| compound | symmetry | theory | result |
|---|---|---|---|
| Sr6PdAu5 | Cmmm | r²SCAN | stiffness matrix element C11 69.9 GPa; stiffness matrix element C12 32.3 GPa; stiffness matrix element C13 31.0 GPa; stiffness matrix element C22 69.8 GPa; stiffness matrix element C23 30.6 GPa; stiffness matrix element C33 70.7 GPa |
| TiFeIn5 | P4/mmm | r²SCAN | stiffness matrix element C11 115 GPa; stiffness matrix element C12 30.2 GPa; stiffness matrix element C13 57.7 GPa; stiffness matrix element C33 117 GPa; stiffness matrix element C44 31.1 GPa; stiffness matrix element C66 30.4 GPa |